{"formula": "In on Al's site near the interface of Al2O3 on As-terminated In0.5Ga0.5As(001)", "case": "0.4 Å into the amorphous Al2O3 from interface 1, the upper As-terminated (001) face of In0.5Ga0.5As against Al2O3, at a site bonded to 4 O", "xc": "HISS", "remark": "one site in one model; includes a wider rearrangement of the stack; not converged with the cell's size; the same calculation in HSE06 missed its lab check", "defect effective U parameter centered on charge state -1 [eV]": -0.78}
{"formula": "oxygen vacancy near the interface between Al2O3 and In-terminated InP(001)", "case": "0.7 Å into the amorphous Al2O3 from interface 2, the lower cation-terminated (001) face of InP against Al2O3, at a site bonded to 2 Al + 1 In", "xc": "HSE06 hybrid DFT", "remark": "one site in one model; a lower structure may be missing; this method missed its lab check", "defect effective U parameter centered on charge state +1 [eV]": -0.39}
{"formula": "interstitial H near the interface of amorphous SiO2 on monolayer MoS2", "case": "7.7 Å into the amorphous SiO2 from interface 2, bonded to 1 O at charge +1, bonded to 1 Si at charge -1", "xc": "r2SCAN+rVV10", "remark": "one site in one model; the same calculation in HSE06 missed its lab check", "defect effective U parameter centered on charge state 0 [eV]": -1.28}
{"formula": "O_i near the SiO2/Si0.5Ge0.5(001) interface, Si0.5Ge0.5 coherently strained to Si", "case": "depth 0.9 Å in Si0.5Ge0.5 from interface 2, 1 Ge + 1 Si neighbours for q = 0, 2 Si for q = -2", "xc": "TASK", "remark": "one site in one model; its rebonding leaves an atom further out short of a bond; its depth differs with its charge; the same calculation in HSE06 missed its lab check", "defect effective U parameter centered on charge state -1 [eV]": -0.77}
{"formula": "near-interface Si vacancy in SiO2/Si(111)", "case": "site with 4 bonded Si neighbours, 7.8 Å into Si from interface 2", "xc": "TASK", "remark": "one site in one model; a nearby site is lower; a lower state of another sort isn't counted; the same calculation in HSE06 missed its lab check", "defect effective U parameter centered on charge state +1 [eV]": 0.15, "defect effective U parameter centered on charge state 0 [eV]": 0.90, "defect effective U parameter centered on charge state -1 [eV]": 0.13}
{"formula": "As on In's site near the interface of HfO2 on In-terminated InAs(001)", "case": "6.7 Å into the InAs from interface 2, the lower cation-terminated (001) face of InAs against HfO2, at a site bonded to 4 As", "xc": "r2SCAN meta-GGA", "remark": "one site in one model; the same calculation in HSE06 missed its lab check", "defect effective U parameter centered on charge state +1 [eV]": 0.29}
{"formula": "H_i near the Al2SiO5/GaN(0001) interface", "case": "2.5 Å into the amorphous Al2SiO5 from interface 1, the Ga face, (0001), of GaN against Al2SiO5, bonded to 1 O at charge +1, bonded to 1 Al + 1 Si at charge -1", "xc": "HSE06 hybrid DFT", "remark": "one site in one model; includes a wider rearrangement of the stack; this method missed its lab check", "defect effective U parameter centered on charge state 0 [eV]": -4.09}
{"formula": "Al on Si's site near the interface of SiO2 on the polar faces of 4H-SiC", "case": "1.3 Å into the amorphous SiO2 from interface 2, the C face, (000-1), of 4H-SiC against SiO2, at a site bonded to 1 C + 3 O", "xc": "HISS", "remark": "one site in one model; the same calculation in HSE06 missed its lab check", "defect effective U parameter centered on charge state 0 [eV]": 0.29}
{"formula": "interstitial C near the interface of amorphous HfO2 on amorphous InGaZn4O7", "case": "0.4 Å into the amorphous HfO2 from interface 2, bonded to 3 O at charge +4, bonded to 2 O + 1 Zn at charge +2", "xc": "r2SCAN meta-GGA", "remark": "one site in one model; not converged with the cell's size; its depth differs with its charge; the same calculation in HSE06 missed its lab check", "defect effective U parameter centered on charge state +3 [eV]": -1.89}
{"formula": "an O vacancy near the interface of Hf0.5Zr0.5O2/SiO2 on Si(001)", "case": "0.9 Å into the amorphous SiO2 from interface 2, the first interface of SiO2 with Hf0.5Zr0.5O2, at a site bonded to 1 Si + 1 Zr", "xc": "r2SCAN meta-GGA", "remark": "one site in one model; includes a wider rearrangement of the stack; the same calculation in HSE06 missed its lab check", "defect effective U parameter centered on charge state +1 [eV]": -3.10}
{"formula": "interstitial oxygen close to the interface of o-Hf0.5Zr0.5O2(100) with amorphous SiO2", "case": "0.8 Å deep in a-SiO2 from interface 2, 1 O + 1 Si bonded in charge state +2, 1 Hf + 2 Si bonded in charge state -2", "xc": "HSE06 hybrid DFT", "remark": "one site in one model; this method missed its lab check", "defect effective U parameter centered on charge state 0 [eV]": 1.89}
{"formula": "missing aluminum atom near the interface of Al0.5Ga0.5N coherently grown on GaN(0001)", "case": "Ga-polar (0001) GaN/Al0.5Ga0.5N interface 1, 4.1 Å into the Al0.5Ga0.5N, site with 4 N bonds", "xc": "HISS", "remark": "one site in one model; the defect moves or rebonds away from this site; not converged with the cell's size; the same calculation in HSE06 missed its lab check", "defect effective U parameter centered on charge state +3 [eV]": 0.91}
{"formula": "interstitial O atom in the vicinity of the a-ZrO2/a-Al2O3 interface", "case": "amorphous Al2O3 layer, 5.1 Å away from interface 2, bonded to 2 oxygen when the charge is +2 and to 3 aluminum when it is -2", "xc": "HISS", "remark": "one site in one model; the defect moves or rebonds away from this site; its depth differs with its charge; the same calculation in HSE06 missed its lab check", "defect effective U parameter centered on charge state +1 [eV]": -0.17, "defect effective U parameter centered on charge state 0 [eV]": 1.29}
{"formula": "O interstitial near the Al2O3/4H-SiC(0001) interface", "case": "0.4 Å into the amorphous Al2O3 from interface 2, the C face, (000-1), of 4H-SiC against Al2O3, bonded to 1 C + 2 Si at charge +2, bonded to 1 Al + 1 C at charge -2", "xc": "HSE06 hybrid DFT", "remark": "one site in one model; includes a wider rearrangement of the stack; involves a charge that breaks a bond of the interface's own; not converged with the cell's size; this method missed its lab check", "defect effective U parameter centered on charge state 0 [eV]": 2.02, "defect effective U parameter centered on charge state -1 [eV]": -1.10}
{"formula": "O interstitial near the amorphous Al2O3/bixbyite In2O3(001) interface", "case": "0.0 Å into the amorphous Al2O3 from interface 2, bonded to 2 Al + 1 O at charge +2, bonded to 4 In at charge -2", "xc": "TASK", "remark": "one site in one model; the defect moves or rebonds away from this site; its depth differs with its charge; the same calculation in HSE06 missed its lab check", "defect effective U parameter centered on charge state -1 [eV]": -0.92}
{"formula": "interstitial H near the Si2N2O/Si(001) interface", "case": "2.7 Å into the Si from interface 1, bonded to 1 N at charge +1, bonded to 1 Si at charge -1", "xc": "HSE06 hybrid DFT", "remark": "one site in one model; its depth differs with its charge; this method missed its lab check", "defect effective U parameter centered on charge state 0 [eV]": -0.67}